Calculated properties

| compound | symmetry | case | functional | remark | result |
|---|---|---|---|---|---|
| polar orthorhombic (Pca21) ZrO2 with In on 6.25% of the cation sites and Nb on 6.25% of the cation sites | - | stress-free, one quasi-random Zr28In2Nb2O64 cell, uniform polarization reversal with the polar and spacer layers swapping roles | r²SCAN+rVV10 | this method missed its lab check; another path to the same state is lower; real films switch at far lower fields | intrinsic switching field from the maximum slope of the energy path, forward 13.6 MV/cm; intrinsic switching field from the maximum slope of the energy path, backward 13.1 MV/cm |
| ligand substitution [Cu(H$_2$O)$_6$]²⁺ + C$_6$H$_5$O⁻ ⇄ [Cu(C$_6$H$_5$O)(H$_2$O)$_5$]⁺ + H$_2$O in aqueous medium | - | ligand, in any protonation state: phenolate | r²SCAN-D4/SMD//B3LYP-D4 with no outer waters | the same calculation in ωB97M-V/SMD missed its lab check; the method's mean absolute error on like measurements is 8.8 log units | lg K for complex formation at 25 °C 14.4 |
| amorphous In-Ga-Zn-O (In:Ga:Zn = 2:1:1) | - | O atom (of those within 4 Å) whose 1s level changes most at an O vacancy (charge 0) | LAK with a full core hole on r²SCAN geometries | such values missed their lab check; a learned potential made the glass; some sites may ionize in a larger cell; some sites include a lasting rearrangement of the glass | defect-induced shift of the O K-edge XANES centroid for the same atom (mean of 16 sites) -0.01 eV; ΔE$_{centroid}$ (O K-edge XAS, same atom with defect minus without, min over 16 sites) -0.50 eV; shift in the center of gravity of the O K-edge absorption spectrum relative to the same atom in the defect-free structure, highest value among 16 sites 0.43 eV; site-to-site variation in the centroid shift of the oxygen K-edge absorption spectrum (1σ, 16 sites) 0.23 eV; change in centroid energy of an atom's O K-edge absorption on introducing the defect, averaged over the 3 sites with a first coordination shell of 2 In and 1 Ga 0.21 eV; change in centroid energy of an atom's O K-edge absorption on introducing the defect, averaged over the 4 sites with a first coordination shell of 2 In and 1 Zn -0.05 eV |
| Sr$_3$Ti$_2$O$_7$ (Ruddlesden-Popper) | - | I4/mmm space group, no applied stress, a ≤ b in the frame of the ideal RP cell | LDA | the same calculation in PBEsol on the r2SCAN+rVV10 structure missed its lab check | optical dielectric constant ε$_{opt}$ (E ∥ a) 5.55; high-frequency relative permittivity ε$_∞$ in the b direction 5.55; optical dielectric constant along the c axis 5.28 |
| Nb,N-codoped polar orthorhombic ZrO$_2$ (Pca2₁) with Nb on 12.5% of cation sites and N on 6.25% of anion sites | - | stress-free, single Zr$_{28}$Nb$_4$O$_{60}$N$_4$ special quasirandom structure, collective polarization reversal through the Pbcm intermediate with oxygen crossing the cation planes | PBEsol | not checked against measurements | activation barrier for ferroelectric switching 117.1 meV per formula unit; energy of the switched state referenced to the as-built state, dopants staying on the same sites 5.3 meV per formula unit; spontaneous polarisation along c, taken as half the switched charge 65.6 μC/cm2 |
| 3C-SiC | F-43m | Pt on C's site | DD-RSH-CAM | - | shortest Pt–Si bond length, q = +2 2.23 Å; magnitude of the Pt displacement from its lattice site for defect charge +2 0.00 Å; shortest Pt–Si bond length, q = +1 2.24 Å; magnitude of the Pt displacement from its lattice site for defect charge +1 0.25 Å; shortest Pt–Si bond length, q = 0 2.25 Å; magnitude of the Pt displacement from its lattice site for defect charge 0 0.42 Å |
| an isolated pair of neutral Ne and P atoms | - | lowest electronic state found, the interaction energy over the bare nuclei's repulsion | scalar-relativistic r²SCAN | not checked against measurements | Coulomb screening function at an internuclear distance of 1.4 Å 0.00441; Coulomb screening function at an internuclear distance of 1.5 Å 0.00356; Coulomb screening function at an internuclear distance of 1.6 Å 0.00300; Coulomb screening function at an internuclear distance of 1.8 Å 0.00233; Coulomb screening function at an internuclear distance of 2 Å 0.00143; Coulomb screening function at an internuclear distance of 2.2 Å 0.000840 |
| Ni | No. 225 | atomic oxygen adsorbed on the (111) surface, unreconstructed vicinal (557), step type: A (close-packed, square microfacet), terrace width: 12.0 Å, coverage: 1 O/7.3 Å of step | PBEsol | not checked against measurements | energy gain on moving from the preferred terrace site to the preferred step site (positive if more stable at the step) 0.18 eV; step energy change Δβ per unit length (O moved from terrace to step) -25 meV/Å; dilute-limit Boltzmann estimate of log10(best step site occupancy/best terrace site occupancy) at 25 °C 3.1; dilute-limit Boltzmann estimate of log10(best step site occupancy/best terrace site occupancy) at 200 °C 1.9; dilute-limit Boltzmann estimate of log10(best step site occupancy/best terrace site occupancy) at 400 °C 1.4 |
| hydroxylated m-HfO$_2$($\bar{1}$11) slab with 2.3 singly coordinated and 2.3 bridge-bonded OH groups per nm² of surface | - | Hf atom (in C10H10ClHf; bonded to 10 C and Cl, and to O of the surface) of the adsorbed product of the step O-H* + HfCp2Cl2 → O-Hf(C5H5)2Cl* + HCl, adsorbed at a surface density of 0.76 × 10¹⁴ per cm² | HSE06 ΔSCF on r²SCAN+rVV10 geometries | its lab check passed, but had no case like this; the product may have lower forms; less sure for a transition metal in a compound | ΔE$_B$(Hf 4f7/2) relative to the substrate line 0.03 eV |
| amorphous Ga-Zn oxide (Ga:Zn = 1:2) | - | Ga atom (bonded to 4 O; 3.90 Å from the defect) at interstitial H (charge +1; as a hydroxyl; nearest metals Zn at 2.5 Å, Zn at 2.5 Å, Zn at 2.5 Å, Zn at 2.9 Å and Ga at 2.9 Å) | r2SCAN | not checked against measurements; a learned potential made the glass; without the cell's charged background, about 0.2 eV higher per unit of positive charge; with the core hole its sign may differ | initial-state Ga 1s core-level binding energy shift relative to the Ga average in the defect-free film 0.24 eV; change in the atom's initial-state Ga 1s binding energy on introducing the defect -0.02 eV |
| adsorbate-free Mo(110) | - | surface Mo atom (bonded to 10 Mo, and to N of the adsorbate; 0.1 Å above the adsorbate-free surface's top heavy atom; one of 2 alike) beside intact adsorbed NH2, adsorbed at a surface density of 0.89 × 10¹⁴ per cm² | r²SCAN+rVV10 | - | smallest bonded Mo–Mo distance 2.69 Å; largest bond length d(Mo–Mo) 3.18 Å; length of the Mo-N bond to the adsorbed species 2.17 Å |
| NbSi$_2$ | No. 180 | Si vacancy (VSi) | PBEsol + defect scattering theory | not checked against measurements | Δρ$_0$,avg/c in the dilute limit 48.3 μΩ cm per at.% |
| wurtzite Al0.75Sc0.25N with Ti on 18.8% of the cation sites and compensating vacancies on 6.25% of the cation sites | - | stress-free, one quasi-random Al24Sc12Ti9N48 cell, single domain | r²SCAN+rVV10 | - | electronic (clamped-ion) part of the piezoelectric coefficient e33 -0.32 C/m2; relaxed-ion minus clamped-ion piezoelectric constant e33 3.86 C/m2; clamped-ion C33 346 GPa |
| amorphous In-Ga-Zn-O (In:Ga:Zn = 3:1:2) | - | O atom (neighbours Ga at 1.87 Å (which has 4 O), Zn at 1.98 Å (4 O), Zn at 1.99 Å (4 O), In at 2.54 Å (4 O); 3.35 Å from the defect) at an O vacancy (charge 0; the missing O was bonded to 2 In and 1 Ga; nearest metals Ga at 1.5 Å, In at 1.8 Å, In at 2.5 Å, Ga at 3.4 Å and Zn at 3.5 Å) | HSE06 ΔSCF on r²SCAN geometries | not checked against measurements; a learned potential made the glass | XPS chemical shift ΔE$_b$ of the O 1s level relative to its mean in the defect-free film 0.38 eV |
| gaseous Ti(NH2)2 | - | name: diamidotitanium | ωB97M-V//ωB97X-D3(BJ) | - | E(cation//cation) − E(cation//neutral) -0.18 eV; anion energy change on optimisation from the neutral molecule's geometry -0.04 eV |
| a-InGaZnO$_4$ (cooling rate 3 K/ps) | - | O atom (bonded to 1 In, 1 Ga and 2 Zn; 3.06 Å from the defect) at interstitial H (charge +1; as a hydroxyl; nearest metals Ga at 2.5 Å, Zn at 2.7 Å, Zn at 2.7 Å, In at 2.8 Å and Zn at 2.8 Å) | HSE06 on r²SCAN geometries | such values missed their lab check; a learned potential made the glass | ¹⁷O C_Q -2.95 MHz |